Calculated properties

| formula | symmetry | case | lab value | theory | remark | result |
|---|---|---|---|---|---|---|
| Cu6TaVTe8 | P-4m2, tetragonal | neutral Cu monovacancy (site 1 of 3), supercell size: 32 atoms, reference: pure elements | - | PET-MAD-S 1.6 (machine-learned potential) | - | defect formation energy 0.62 eV |
| CaTi2O4 | Cmcm | Pb substituting for Ti, 1 in 12 | - | TASK | - | density of states within about 0.4 eV of the Fermi level 0.388 states/eV per atom |
| Mn2CoAl | F-43m | - | - | optB88-vdW | doubtful | largest spin moment on one atom 2.439 μB |
| NpAl4 (100) | Imma, orthorhombic | 6.6 Å thin film | - | SOGGA | not the ground state; doubtful: the run may have ended in a false, metastable or unconverged electronic or spin state | density of states within about 0.2 eV of the Fermi level 2.126 states/eV per atom; spin polarisation near the Fermi level 47.96 % |
| Ba3Sr2Pt (100) | Immm, orthorhombic | 8.8 Å thin film | - | r2SCAN meta-GGA | - | mean distance to the nearest neighbour 3.414 Å; distance between the film's outermost nuclei 7.017 Å; shortest distance between two atoms 2.977 Å |
| Be2Cu4SiGeSe8 | Imm2, orthorhombic | - | - | DFT (PBEsol) | - | calculated band gap 0.00 eV |
| NaCdPS4 | I-4, tetragonal | - | - | TASK | - | mean electron mass 3.02 m_e |
| Sc2Sb (101) | P4/nmm, tetragonal | 7.3 Å thin film | - | SOGGA | - | work function 2.55 eV |
| RbK2LaBr6 | R3, rhombohedral | neutral K self-interstitial, supercell size: 40 atoms, reference: pure elements | - | HSE06 hybrid DFT | doubtful: it includes the strain energy of another functional's geometry | defect formation energy 0.49 eV |
| Sc2CrPt9 | P4/mmm, tetragonal | neutral Pt-on-Sc antisite defect, simulation box of 24 atoms | - | r²SCAN+rVV10 | - | density of states within about 0.4 eV of the Fermi level 0.893 states/eV per atom; spin polarisation near the Fermi level 19.54 %; net spin moment of the cell 5.358 μB; largest spin moment on one atom 3.378 μB |
| Ba6NO3F2 | C2/m, monoclinic | neutral Ba monovacancy (site 2 of 2), supercell size: 36 atoms, reference: pure elements | - | DFT-LDA | doubtful: it includes the strain energy of another functional's geometry | defect formation energy 1.95 eV |
| Ta5Rh | P4/mmm, tetragonal | Sn at the Ta position (site 2 of 3), 1 out of 20 | - | DFT (PBEsol) | - | density of states within about 0.4 eV of the Fermi level 0.783 states/eV per atom |
| AuCu (10-10) | R-3m, rhombohedral | 12.2 Å thin film | - | BLYP | doubtful: it includes the strain energy of another functional's geometry | surface energy 0.80 J/m2 |
| SnTe | Pnma, orthorhombic | - | SnTe (phase not stated): band gap 0.3 eV (4.2 K, direct, band order inverted at L) | HSE06 hybrid DFT | - | calculated widest gap near the Fermi level 0.521 eV; calculated gap between filled and empty levels 0.521 eV |
| Ta11Nb | Cmmm | (010) surface, 20.9 Å film | - | r2SCAN meta-GGA | - | density of states within about 0.2 eV of the Fermi level 1.238 states/eV per atom |
| Ba2SrMg | P4mm, tetragonal | neutral Ba monovacancy (12-fold site), supercell size: 32 atoms, reference: pure elements | - | DFT (PBEsol) | - | defect formation energy 0.85 eV |
| Mg3HfMn2N6 | C2/m, monoclinic | - | - | SevenNet-l3i5 (machine-learned potential) | not the ground state | shear modulus (Hill average) 94.75 GPa; Young's modulus (Hill average) 246.6 GPa; highest zone-centre vibration of the computed cell 640.4 cm⁻¹; Poisson's ratio (Hill average) 0.301; longitudinal speed of sound in a polycrystal 7.353 km/s; transverse speed of sound in a polycrystal 3.921 km/s |
| Sr2BiSbO2S3 | Cm | - | - | BLYP | - | hole mass (harmonic mean over directions) 0.566 m_e |
| Co2Pd3Ni4 | C2/m | (001) surface, 16.5 Å film | - | DFT (PBEsol) | - | calculated band gap 0.00 eV |
| Mg6Ga5Al | Immm, orthorhombic | neutral Ga monovacancy (site 1 of 3), simulation box of 36 atoms | - | HSE12s | - | density of states within about 0.4 eV of the Fermi level 0.320 states/eV per atom |
| Na2RuF6 | P-31m | Cd substituting for Na, 1 in 6 | - | DFT (PBEsol) | - | substitution energy 2.13 eV |
| PoHgSe2 | C2/m, monoclinic | 2D slab, 4 monolayers | - | revTPSS | - | electron affinity 4.38 eV |
| Hf2ZnIn | P4/mmm, tetragonal | - | - | DFT-LDA | - | energy of formation -0.23 eV/atom |
| WFeCo2 | P4/mmm, tetragonal | - | - | r²SCAN+rVV10 | - | density of states within about 0.4 eV of the Fermi level 0.750 states/eV per atom |
| Ag8SbP2 | C2/m, monoclinic | - | - | MVS | - | density of states within about 0.4 eV of the Fermi level 0.215 states/eV per atom |
| rock-salt GaTe | Fm-3m | (110) surface, 8.2 Å film | - | r2SCAN meta-GGA | - | density of states within about 0.2 eV of the Fermi level 0.372 states/eV per atom |
| YPdAs | P63mc | - | - | r2SCAN meta-GGA | - | density of states within about 0.2 eV of the Fermi level 0.366 states/eV per atom |
| La4YSn3 | I4/mcm, tetragonal | - | - | MACE-MPA-0 (machine-learned potential) | - | volume 31.4 Å³/atom |
| Mg4GaSn3 | P4/mmm, tetragonal | - | - | r2SCAN meta-GGA | - | lattice constant a 3.243 Å; lattice constant c 16.96 Å |
| SrPd4Ag | F-43m | neutral Ag vacancy, 24-atom cell, from the pure elements | - | DFT (PBEsol) | - | defect formation energy 0.87 eV |
| TiV3 | Fm-3m, cubic | neutral vanadium-on-Ti antisite defect, simulation box of 32 atoms | - | MGGAC | - | density of states within about 0.4 eV of the Fermi level 1.674 states/eV per atom |
| Hf2Al | I4/mcm, tetragonal | - | - | DFT (PBEsol) | - | density of states within about 0.4 eV of the Fermi level 1.077 states/eV per atom |